Calculations on L12 MnNi3 (space group Pm-3m) with DFT-r2SCAN yield a bulk elastic modulus of 190 GPa.
With DFT-r2SCAN, we obtain for stannite-type Ag2ZnGeS4 a bulk elastic modulus of 66 GPa.